Computed values

| formula | symmetry | method | volume [Å3/atom] |
|---|---|---|---|
| HfSiC2 | R3m | optB88-vdW | 13.1 |
| cubic Ba3Li | Fm-3m, #225 | DFT (PBEsol) | 48.2 |